DFT results

Cr₂N (dichromium nitride) (P3̄1m) | PBE (remark: in its own antiferromagnetic order) | net magnetization 0.00 μ_B/atom
Tl (thallium) (P6₃/mmc) | r²SCAN+rVV10 | bulk modulus B 37 GPa [experiment: bulk modulus = 35.9 GPa (298 K, isothermal)]